Simulation summary

[r2SCAN0] PdPtSn2S8 [P-1], +1.2% biaxial strain in the (100) plane: calculated smallest direct gap = 2.399 eV
[PET-OMat-S (machine-learned potential)] DyIrSi3 [I4mm], +1% uniaxial strain along [100]: strain-induced change in total energy = 0.552 meV per atom, σ_uniaxial (tensile > 0) = 1.085 GPa
[PBEsol] MoRu₃ [P6₃/mmc]: volume = 14 Å³/atom
[TASK] Cd₃PBr₂Cl [Pm]: directionally averaged hole effective mass (harmonic mean) = 0.422 m0